DFT results

PBE run on KLaHfTiO6 (space group F-43m) (remark: doubtful) finished: direction-averaged hole mass mh (harmonic mean) = 1.345 mₑ
PBEsol+D3(BJ)-ATM run on ordered Ge0.5Si0.5C (space group P-6m2), uniaxial strain ε = +0.5% along [0001] finished: direction-averaged hole mass mh (harmonic mean) = 0.503 mₑ
PBE run on La2Y3LuO9 (space group Cm), -3% biaxial strain in the (100) plane (remark: doubtful) finished: direction-averaged hole mass mh (harmonic mean) = 4.033 mₑ
r2SCAN run on ordered Tl3Si0.5Ge0.5F7 (space group Cmmm) (remark: doubtful) finished: direction-averaged hole mass mh (harmonic mean) = 1.191 mₑ
WC run on LaTaO4 (space group Cmmm) finished: direction-averaged hole mass mh (harmonic mean) = 1.261 mₑ
PBEsol run on HgHF (space group F-43m) finished: direction-averaged hole mass mh (harmonic mean) = 0.786 mₑ
PBE run on ordered Rb0.5Li0.5TaO3 (space group Pmm2) (remark: doubtful) finished: direction-averaged hole mass mh (harmonic mean) = 1.877 mₑ
BLYP run on Cs3ScCl6 (space group Fm-3m), on the lattice of Rb3ScCl6 (remark: doubtful) finished: direction-averaged hole mass mh (harmonic mean) = 3.443 mₑ
optB88-vdW run on Li5TaO5 (space group C2/m) (remark: doubtful) finished: direction-averaged hole mass mh (harmonic mean) = 1.911 mₑ
LDA (VWN) run on ordered Hf0.5Zr0.5S2 (space group P-3m1), uniaxial strain ε = -2.4% along [1-100] finished: direction-averaged hole mass mh (harmonic mean) = 0.532 mₑ
GFN1-xTB (tight binding) run on W3MoSe8 (space group P-6m2) finished: direction-averaged hole mass mh (harmonic mean) = 0.798 mₑ
GLLB-SC run on cubic Cs2AgBiBr6 finished: direction-averaged hole mass mh (harmonic mean) = 0.396 mₑ
PBEsol run on Rb2AgBiCl6 (space group Fm-3m) finished: direction-averaged hole mass mh (harmonic mean) = 0.376 mₑ
rVV10 run on ordered Si0.5Ge0.5 (space group P3m1), (10-10) plane strained biaxially by +2% (remark: doubtful: the gap is so narrow that the bands may be inverted) finished: direction-averaged hole mass mh (harmonic mean) = 0.045 mₑ
PBE run on InS, atomically thin sheet finished: direction-averaged hole mass mh (harmonic mean) = 3.668 mₑ
PBE+D2 run on rock-salt LiCl finished: direction-averaged hole mass mh (harmonic mean) = 1.143 mₑ